Relaxed structures from a DFT study of O on C's site at the C core of the Lomer edge dislocation in SiC (F-43m)

They can include metastable forms and reference structures, such as a clean host or a free molecule. Learned potentials proposed many of the starting structures, and made any amorphous part.

The defect in the dipole's cell (C279OSi280, charge -2), relaxed in r2SCAN:
560
Lattice="15.3561 -15.482 -1.5404 15.3562 15.482 1.5401 0 0 12.3218" pbc="T T T"
Si 15.349 -13.813 0.002
C 16.992 -12.719 0.002
C 13.948 -12.645 0.002
Si 15.759 -9.394 0.002
Si 18.838 -9.437 0.002
Si 12.745 -9.321 0.001
Si 9.73 -9.217 -0.001
C 14.281 -8.268 0.001
C 17.319 -8.303 0.002
C 20.435 -8.346 0.001
C 8.186 -8.207 -0.001
C 11.271 -8.217 0
Si 6.65 -5.17 0
Si 9.725 -5.168 0
Si 12.733 -5.077 0
Si 15.729 -4.992 0.001
Si 18.814 -4.95 0.001
Si 21.955 -4.872 0.001
Si 25.115 -4.865 -0.001
C 8.187 -4.184 0
C 5.181 -4.066 0.001
C 11.194 -4.065 0
C 14.158 -3.912 0.001
C 17.204 -3.864 0.001
C 20.324 -3.792 0.001
C 26.754 -3.775 -0.001
C 23.536 -3.671 0
Si 7.043 -1.044 0
Si 9.336 -1.043 0
Si 4.198 -0.678 0.001
Si 12.184 -0.677 0
Si 1.169 -0.583 0
Si 15.211 -0.585 0
Si 18.266 -0.525 0.001
Si 28.837 -0.523 0
Si 21.399 -0.36 0
Si 25.77 -0.346 0
C 15.086 -14.901 1.54
Si 14.093 -11.56 1.544
Si 17.14 -11.626 1.543
C 18.77 -10.556 1.543
C 15.677 -10.487 1.543
C 12.689 -10.377 1.541
Si 8.186 -7.195 1.54
Si 11.272 -7.195 1.541
Si 14.289 -7.198 1.542
Si 17.328 -7.189 1.543
Si 20.436 -7.192 1.541
Si 23.541 -7.191 1.54
C 6.641 -6.186 1.541
C 9.733 -6.186 1.54
C 12.775 -6.126 1.541
C 15.786 -6.086 1.542
C 18.864 -6.074 1.542
C 21.986 -6.025 1.54
Si 8.188 -3.18 1.541
Si 5.255 -3.022 1.541
Si 11.123 -3.021 1.541
Si 14.032 -2.824 1.542
Si 17.078 -2.761 1.544
Si 20.227 -2.665 1.543
Si 26.854 -2.646 1.532
Si 23.504 -2.5 1.524
C 6.773 -2.054 1.541
C 9.602 -2.053 1.54
C 3.939 -1.761 1.541
C 12.438 -1.761 1.54
C 15.449 -1.674 1.54
C 18.531 -1.618 1.542
C 28.561 -1.606 1.54
C 21.726 -1.483 1.537
C 25.35 -1.413 1.514
Si 6.25 1.44 1.542
Si 10.134 1.438 1.54
Si 3.071 1.603 1.542
Si 13.31 1.602 1.539
Si 16.39 1.666 1.539
Si 19.404 1.759 1.533
Si 27.703 1.765 1.546
Si 22.225 2.032 1.487
C 8.186 2.414 1.54
C 4.794 2.659 1.543
C 11.583 2.661 1.538
C 14.742 2.764 1.54
C 17.788 2.835 1.541
C 26.415 3.044 1.543
C 23.546 3.274 1.502
Si 6.626 5.954 1.541
Si 9.748 5.954 1.54
Si 12.892 6.045 1.539
Si 15.972 6.085 1.54
Si 18.986 6.152 1.541
Si 21.999 6.259 1.538
C 8.187 7.122 1.54
C 11.293 7.14 1.539
C 14.41 7.183 1.539
C 17.45 7.215 1.54
C 20.459 7.264 1.541
Si 18.999 10.402 1.541
Si 12.91 10.538 1.539
Si 16.002 10.489 1.54
C 14.525 11.623 1.54
C 17.573 11.572 1.54
Si 24.867 2.101 1.553
C 20.683 3.045 1.554
C 24.36 1.055 3.039
Si 15.33 -13.817 3.082
C 13.929 -12.65 3.081
C 16.982 -12.722 3.082
Si 15.757 -9.395 3.083
Si 18.837 -9.437 3.083
Si 12.743 -9.323 3.082
Si 9.726 -9.225 3.077
C 14.279 -8.268 3.082
C 17.318 -8.303 3.083
C 20.435 -8.346 3.082
C 8.187 -8.211 3.079
C 11.268 -8.221 3.079
Si 6.65 -5.171 3.081
Si 9.725 -5.169 3.081
Si 12.734 -5.077 3.082
Si 15.73 -4.992 3.083
Si 18.816 -4.95 3.084
Si 21.96 -4.87 3.078
Si 25.113 -4.865 3.074
C 8.187 -4.184 3.081
C 5.181 -4.066 3.082
C 11.194 -4.066 3.081
C 14.159 -3.912 3.082
C 17.207 -3.865 3.084
C 20.327 -3.792 3.083
C 26.748 -3.771 3.073
C 23.541 -3.667 3.07
Si 7.041 -1.042 3.081
Si 9.339 -1.041 3.08
Si 4.188 -0.677 3.082
Si 12.195 -0.677 3.08
Si 1.141 -0.583 3.081
Si 15.242 -0.584 3.08
Si 18.342 -0.52 3.078
Si 28.755 -0.515 3.081
Si 21.537 -0.37 3.069
Si 25.56 -0.36 3.081
C 5.906 0.378 3.082
C 10.474 0.377 3.079
C 2.812 0.517 3.082
C 13.568 0.517 3.079
C 16.651 0.578 3.079
C 19.747 0.672 3.077
C 27.351 0.681 3.08
C 22.726 1.059 3.066
Si 8.188 3.588 3.081
Si 4.919 3.769 3.083
Si 11.459 3.769 3.079
Si 14.594 3.854 3.08
Si 17.642 3.916 3.08
Si 20.594 4.084 3.076
Si 26.494 4.097 3.084
Si 23.543 4.255 3.061
C 6.599 4.791 3.082
C 9.774 4.791 3.08
C 12.96 4.929 3.079
C 16.055 4.997 3.081
C 19.044 5.105 3.084
C 22.016 5.245 3.071
C 25.073 5.248 3.073
Si 11.29 8.293 3.079
Si 14.401 8.294 3.08
Si 17.441 8.28 3.081
Si 20.458 8.283 3.081
C 12.862 9.416 3.079
C 15.944 9.399 3.081
C 18.955 9.356 3.081
C 9.74 9.463 3.078
Si 14.655 12.721 3.083
Si 17.702 12.657 3.081
C 16.285 13.812 3.081
C 15.079 -14.903 4.622
Si 14.086 -11.564 4.621
Si 17.136 -11.628 4.622
C 18.768 -10.557 4.623
C 15.672 -10.489 4.622
C 12.681 -10.381 4.621
Si 8.187 -7.198 4.621
Si 11.27 -7.198 4.621
Si 14.289 -7.198 4.622
Si 17.329 -7.189 4.623
Si 20.437 -7.191 4.621
Si 23.542 -7.19 4.619
C 6.642 -6.188 4.621
C 9.732 -6.188 4.621
C 12.774 -6.128 4.621
C 15.786 -6.086 4.623
C 18.865 -6.074 4.623
C 21.988 -6.024 4.62
Si 8.189 -3.179 4.621
Si 5.253 -3.021 4.621
Si 11.125 -3.019 4.621
Si 14.04 -2.822 4.621
Si 17.092 -2.756 4.622
Si 20.247 -2.661 4.621
Si 26.836 -2.655 4.619
Si 23.531 -2.522 4.617
C 6.773 -2.053 4.621
C 9.603 -2.053 4.621
C 3.935 -1.76 4.621
C 12.444 -1.761 4.62
C 15.462 -1.672 4.621
C 18.555 -1.613 4.621
C 28.537 -1.607 4.62
C 21.766 -1.477 4.619
C 25.321 -1.47 4.616
Si 6.246 1.439 4.622
Si 10.139 1.437 4.62
Si 3.062 1.601 4.622
Si 13.32 1.6 4.62
Si 16.406 1.662 4.62
Si 19.428 1.753 4.617
Si 27.665 1.76 4.623
Si 22.251 2.07 4.61
Si 24.836 2.08 4.611
C 8.186 2.414 4.621
C 4.79 2.658 4.623
C 11.589 2.66 4.619
C 14.753 2.761 4.619
C 17.807 2.829 4.619
C 20.699 3.038 4.62
C 26.393 3.041 4.619
C 23.545 3.308 4.613
Si 6.626 5.954 4.622
Si 9.749 5.954 4.62
Si 12.893 6.045 4.62
Si 15.974 6.085 4.621
Si 18.987 6.154 4.622
Si 22.003 6.252 4.616
C 8.187 7.122 4.62
C 11.294 7.141 4.619
C 14.411 7.183 4.62
C 17.451 7.215 4.622
C 20.463 7.26 4.619
Si 18.999 10.402 4.622
Si 12.908 10.54 4.617
Si 16.001 10.489 4.622
C 14.523 11.623 4.622
C 17.573 11.571 4.622
Si 15.33 -13.817 6.161
C 13.929 -12.65 6.161
C 16.982 -12.722 6.162
Si 15.757 -9.395 6.161
Si 18.838 -9.437 6.162
Si 12.743 -9.323 6.16
Si 9.726 -9.225 6.164
C 14.279 -8.269 6.161
C 17.318 -8.304 6.162
C 20.436 -8.345 6.162
C 8.187 -8.211 6.163
C 11.268 -8.221 6.162
Si 6.65 -5.17 6.161
Si 9.726 -5.169 6.16
Si 12.735 -5.076 6.16
Si 15.733 -4.99 6.162
Si 18.821 -4.947 6.162
Si 21.963 -4.873 6.161
Si 25.115 -4.87 6.16
C 8.187 -4.184 6.161
C 5.18 -4.065 6.161
C 11.195 -4.065 6.16
C 14.162 -3.911 6.161
C 17.212 -3.861 6.162
C 20.336 -3.788 6.162
C 26.749 -3.779 6.16
C 23.542 -3.679 6.161
Si 7.041 -1.041 6.161
Si 9.339 -1.04 6.16
Si 4.185 -0.677 6.162
Si 12.198 -0.677 6.161
Si 1.135 -0.583 6.161
Si 15.247 -0.585 6.161
Si 18.349 -0.52 6.162
Si 28.743 -0.515 6.161
Si 21.542 -0.371 6.161
Si 25.543 -0.367 6.16
C 5.904 0.377 6.162
C 10.476 0.377 6.16
C 2.808 0.517 6.163
C 13.572 0.517 6.159
C 16.657 0.577 6.16
C 19.753 0.672 6.161
C 27.339 0.677 6.161
C 22.723 1.064 6.161
C 24.361 1.062 6.16
Si 8.189 3.588 6.161
Si 4.917 3.768 6.163
Si 11.462 3.769 6.159
Si 14.598 3.853 6.16
Si 17.648 3.912 6.16
Si 20.603 4.083 6.161
Si 26.482 4.092 6.16
Si 23.542 4.269 6.161
C 6.599 4.791 6.162
C 9.775 4.791 6.16
C 12.963 4.928 6.159
C 16.059 4.994 6.16
C 19.05 5.1 6.161
C 22.013 5.253 6.161
C 25.073 5.254 6.161
Si 11.29 8.293 6.159
Si 14.4 8.295 6.159
Si 17.441 8.281 6.161
Si 20.461 8.28 6.161
C 12.861 9.418 6.159
C 15.944 9.4 6.161
C 18.957 9.354 6.162
C 9.74 9.463 6.157
Si 14.642 12.726 6.161
Si 17.696 12.658 6.161
C 16.275 13.812 6.161
C 15.086 -14.901 7.703
Si 14.094 -11.561 7.699
Si 17.14 -11.626 7.701
C 18.77 -10.556 7.703
C 15.677 -10.487 7.701
C 12.689 -10.377 7.7
Si 8.187 -7.195 7.701
Si 11.272 -7.195 7.7
Si 14.29 -7.198 7.7
Si 17.329 -7.189 7.701
Si 20.437 -7.191 7.702
Si 23.542 -7.19 7.702
C 6.641 -6.186 7.701
C 9.733 -6.186 7.701
C 12.776 -6.126 7.7
C 15.787 -6.086 7.701
C 18.866 -6.074 7.701
C 21.988 -6.024 7.703
Si 8.189 -3.179 7.701
Si 5.253 -3.021 7.701
Si 11.125 -3.019 7.7
Si 14.04 -2.822 7.701
Si 17.092 -2.756 7.702
Si 20.247 -2.661 7.703
Si 26.835 -2.655 7.7
Si 23.531 -2.522 7.705
C 6.773 -2.053 7.701
C 9.603 -2.053 7.7
C 3.935 -1.761 7.702
C 12.444 -1.761 7.701
C 15.462 -1.672 7.701
C 18.555 -1.613 7.702
C 28.537 -1.607 7.701
C 21.767 -1.477 7.704
C 25.321 -1.47 7.705
Si 6.246 1.439 7.702
Si 10.139 1.437 7.7
Si 3.062 1.601 7.702
Si 13.32 1.6 7.7
Si 16.407 1.662 7.702
Si 19.428 1.753 7.705
Si 27.665 1.76 7.699
Si 22.251 2.07 7.712
Si 24.836 2.08 7.71
C 8.187 2.414 7.701
C 4.79 2.658 7.703
C 11.589 2.66 7.699
C 14.753 2.761 7.7
C 17.807 2.829 7.701
C 20.699 3.038 7.702
C 26.393 3.041 7.702
C 23.545 3.308 7.709
Si 6.626 5.955 7.702
Si 9.749 5.954 7.7
Si 12.893 6.046 7.699
Si 15.973 6.085 7.7
Si 18.987 6.153 7.701
Si 22.003 6.252 7.706
C 8.188 7.123 7.701
C 11.294 7.142 7.7
C 14.41 7.184 7.699
C 17.451 7.215 7.7
C 20.463 7.259 7.703
Si 18.998 10.403 7.701
Si 12.907 10.539 7.7
Si 15.999 10.491 7.701
C 14.52 11.625 7.701
C 17.571 11.572 7.701
Si 15.349 -13.813 9.24
C 16.992 -12.719 9.242
C 13.949 -12.645 9.241
Si 15.759 -9.394 9.241
Si 18.838 -9.436 9.242
Si 12.746 -9.321 9.24
Si 9.73 -9.217 9.242
C 14.281 -8.268 9.241
C 17.319 -8.303 9.242
C 20.436 -8.345 9.242
C 8.187 -8.207 9.242
C 11.271 -8.217 9.241
Si 6.65 -5.17 9.241
Si 9.726 -5.168 9.241
Si 12.734 -5.077 9.24
Si 15.73 -4.992 9.241
Si 18.816 -4.95 9.241
Si 21.96 -4.871 9.245
Si 25.113 -4.865 9.246
C 8.187 -4.184 9.241
C 5.18 -4.066 9.241
C 11.194 -4.065 9.24
C 14.16 -3.912 9.241
C 17.207 -3.865 9.24
C 20.327 -3.792 9.24
C 26.748 -3.771 9.247
Si 7.041 -1.042 9.241
Si 9.339 -1.041 9.241
Si 4.188 -0.677 9.242
Si 12.195 -0.677 9.241
Si 1.141 -0.583 9.241
Si 15.242 -0.585 9.242
Si 18.342 -0.52 9.245
Si 28.755 -0.515 9.24
Si 25.56 -0.36 9.239
C 5.906 0.377 9.243
C 10.474 0.377 9.24
C 2.812 0.517 9.243
C 13.568 0.517 9.24
C 16.651 0.578 9.242
C 19.747 0.672 9.245
C 27.351 0.681 9.242
Si 8.189 3.588 9.241
Si 4.919 3.769 9.243
Si 11.459 3.769 9.239
Si 14.594 3.854 9.24
Si 17.642 3.916 9.241
Si 20.594 4.084 9.247
Si 26.494 4.097 9.237
C 6.6 4.792 9.242
C 9.774 4.792 9.24
C 12.96 4.929 9.239
C 16.054 4.997 9.239
C 19.044 5.105 9.238
C 25.073 5.248 9.249
Si 11.29 8.293 9.241
Si 14.4 8.295 9.241
Si 17.441 8.281 9.24
Si 20.458 8.283 9.241
C 12.86 9.418 9.241
C 15.944 9.399 9.24
C 18.955 9.356 9.241
C 9.74 9.463 9.243
Si 14.642 12.726 9.241
Si 17.696 12.658 9.241
C 16.275 13.812 9.241
C 23.541 -3.668 9.251
Si 21.536 -0.37 9.253
C 22.726 1.06 9.256
C 24.36 1.055 9.281
Si 23.543 4.255 9.261
C 22.016 5.245 9.251
C 15.128 -14.898 10.783
Si 14.097 -11.559 10.782
Si 17.143 -11.625 10.783
C 18.771 -10.555 10.784
C 15.679 -10.486 10.783
C 12.69 -10.377 10.781
Si 8.187 -7.194 10.781
Si 11.273 -7.194 10.781
Si 14.29 -7.197 10.782
Si 17.328 -7.189 10.783
Si 20.436 -7.192 10.783
Si 23.541 -7.191 10.782
C 6.641 -6.186 10.782
C 9.733 -6.185 10.781
C 12.776 -6.125 10.781
C 15.786 -6.086 10.782
C 18.864 -6.074 10.782
C 21.986 -6.025 10.783
Si 8.188 -3.179 10.781
Si 5.255 -3.022 10.782
Si 11.123 -3.021 10.781
Si 14.033 -2.824 10.781
Si 17.078 -2.761 10.78
Si 20.227 -2.665 10.781
Si 26.854 -2.646 10.787
Si 23.504 -2.5 10.797
C 6.773 -2.054 10.781
C 9.602 -2.054 10.781
C 3.939 -1.761 10.782
C 12.438 -1.761 10.781
C 15.45 -1.674 10.782
C 18.531 -1.618 10.781
C 28.561 -1.607 10.781
C 21.726 -1.483 10.786
C 25.35 -1.413 10.806
Si 6.25 1.44 10.782
Si 10.134 1.438 10.78
Si 3.071 1.602 10.782
Si 13.31 1.602 10.78
Si 16.39 1.666 10.782
Si 19.405 1.758 10.789
Si 27.703 1.765 10.775
Si 22.226 2.032 10.836
Si 24.868 2.101 10.767
C 8.186 2.414 10.781
C 4.794 2.659 10.783
C 11.583 2.661 10.779
C 14.742 2.764 10.779
C 17.788 2.835 10.78
C 20.683 3.045 10.77
C 26.416 3.044 10.777
C 23.547 3.274 10.82
Si 6.626 5.955 10.782
Si 9.748 5.954 10.781
Si 12.892 6.045 10.78
Si 15.972 6.085 10.78
Si 18.986 6.152 10.782
Si 21.999 6.259 10.784
C 8.187 7.123 10.782
C 11.293 7.141 10.781
C 14.41 7.184 10.78
C 17.45 7.215 10.781
C 20.459 7.264 10.782
Si 18.998 10.402 10.781
Si 12.908 10.54 10.783
Si 16.001 10.489 10.78
C 14.523 11.623 10.78
C 17.572 11.572 10.781
C 5.911 0.378 12.323
C 10.466 0.378 12.321
C 2.827 0.519 12.324
C 13.549 0.519 12.32
C 16.602 0.58 12.321
C 19.616 0.663 12.322
C 27.472 0.671 12.322
C 22.408 1.064 12.323
O 24.979 1.207 12.32
Si 8.188 3.588 12.322
Si 4.92 3.769 12.324
Si 11.458 3.769 12.32
Si 14.592 3.855 12.321
Si 17.639 3.916 12.321
Si 20.596 4.077 12.322
Si 26.494 4.102 12.321
Si 23.54 4.279 12.322
C 6.6 4.792 12.323
C 9.773 4.792 12.321
C 12.959 4.929 12.32
C 16.052 4.998 12.321
C 19.045 5.102 12.322
C 22.009 5.254 12.322
C 25.077 5.258 12.321
Si 11.29 8.293 12.322
Si 14.4 8.294 12.321
Si 17.441 8.28 12.322
Si 20.457 8.284 12.322
C 12.862 9.416 12.321
C 15.944 9.399 12.321
C 18.955 9.357 12.322
C 9.74 9.462 12.323
Si 14.655 12.721 12.318
Si 17.702 12.657 12.321
C 16.285 13.812 12.322
